formula	symmetry	case	theory	result
CoCuAl4O8	F-43m	-	r2SCAN meta-GGA	magnetic moment per atom 0.3 μ_B/atom
Al5GaP5As	Pmm2	[001]–[010] shear strain: +2.25%	GLLB-SC	calculated band-gap energy 2.4 eV